DFT results

Within HSE06 ΔSCF on r2SCAN+rVV10 geometries, a C atom (in C3H10NOSi; bonded to 3 H and N; one of 2 alike) of the adsorbed product of the step O-SiMe2(NMe2)* + H2O → O-SiMe(NMe2)(OH)* + CH4 (earlier: SiMe2(NMe2)2 binds at O-H and loses NMe2 as HNMe2) on (101) surface of α-cristobalite SiO2 with a single-silanol density of 4.9 nm⁻² (adsorbed at a surface density of 0.61 × 10¹⁴ per cm²) (remark: not checked against measurements; the product may have lower forms) is found to have a C 1s binding energy shift relative to C bonded to 3 H and one N in gas-phase SiMe2(NMe2)2 of 0.07 eV.

A C atom (in C8H10O2Ru; bonded to 2 H, C and Ru; one of 2 alike) of the adsorbed product of the step Ru(dmbd)(CO)3 → Ru(dmbd)(CO)2* + CO* (dmbd = 2,3-dimethylbutadiene) on bare (0001)-oriented ruthenium surface (adsorbed at a surface density of 0.99 × 10¹⁴ per cm²) was studied in r2SCAN ΔSCF on r2SCAN+rVV10 geometries (remark: not checked against measurements; the product may have lower forms; a charge-transfer final state, so the main line may lie higher), where its core-level C 1s binding-energy shift (relative to C bonded to 2 H, C and Ru in gaseous Ru(dmbd)(CO)3, after adding the adsorbate-free surface's work function) equals -1.18 eV and its final-state (screening) part of the C 1s shift (relative to C bonded to 2 H, C and Ru in gaseous Ru(dmbd)(CO)3, after adding the adsorbate-free surface's work function) equals -1.98 eV.

A C atom (bonded to 2 F and C, and to O of the surface) of intact adsorbed hexafluorobutadiene on (-111)-oriented monoclinic HfO2 after surface hydroxylation (2.3 × 10¹⁴ terminal and 2.3 × 10¹⁴ bridging OH groups/cm²) (adsorbed at a surface density of 0.76 × 10¹⁴ per cm²) was studied in r2SCAN ΔSCF on r2SCAN+rVV10 geometries (remark: not checked against measurements; a bond of the surface opens), where its C 1s binding energy minus that of C bonded to 2 F and C in gaseous C4F6 equals -0.62 eV, its C 1s chemical shift in the initial-state approximation, referenced to carbon bonded to 2 F and one C in the free C4F6 molecule equals 0.32 eV and its final-state contribution to the C 1s core-level shift relative to C bonded to 2 F and C in gas-phase C4F6 equals -0.94 eV.

Within HSE06 ΔSCF on r2SCAN+rVV10 geometries, a C atom (in C8H11O2Si; bonded to 3 H and O; one of 2 alike) of the adsorbed product of the step O-H* + SiPh(OMe)3 → O-SiPh(OMe)2* + MeOH on (0001)-oriented α-Al2O3 with its surface hydroxylated to 15.3 bridging OH per nm² (adsorbed at a surface density of 0.73 × 10¹⁴ per cm²) (remark: not checked against measurements; the product may have lower forms) is found to have a core-level C 1s binding-energy shift (relative to C bonded to 3 H and O in gaseous SiPh(OMe)3) of -0.97 eV.

A C atom (in C4H14HfN3; bonded to 3 H and N; one of 4 alike) of the adsorbed product of the step N-Hf(NMe2)3* + NH3 → N-Hf(NH2)(NMe2)2* + HNMe2 (earlier: Hf(NMe2)4 binds at N-H and loses NMe2 as HNMe2) on β-Si3N4(0001) (6.0 NH2/nm², 6.0 NH/nm²) (adsorbed at a surface density of 0.67 × 10¹⁴ per cm²) was studied in HSE06 ΔSCF on r2SCAN+rVV10 geometries (remark: not checked against measurements; the product may have lower forms), where its C 1s binding energy shift relative to C bonded to 3 H and one N in gas-phase TDMAH equals -1.82 eV.

A C atom (in CO; bonded to O, and to 2 Mo of the surface) of reacted Mo(CO)6 (split into C5MoO5 (on Mo and O) and CO (on Mo)) on O-covered Mo(110) (0.50 ML, threefold sites, 2×1) (adsorbed at a surface density of 0.89 × 10¹⁴ per cm²) was studied in r2SCAN ΔSCF on r2SCAN+rVV10 geometries (remark: not checked against measurements; other products may be lower), where its C 1s core-level shift (work function of the adsorbate-free surface added) with respect to C bound to O and Mo in gaseous molybdenum hexacarbonyl equals -3.10 eV, its initial-state part of the C 1s shift (relative to C bonded to O and Mo in gaseous hexacarbonylmolybdenum, after adding the adsorbate-free surface's work function) equals -0.02 eV and its final-state (screening) part of the C 1s shift (relative to C bonded to O and Mo in gaseous hexacarbonylmolybdenum, after adding the adsorbate-free surface's work function) equals -3.08 eV.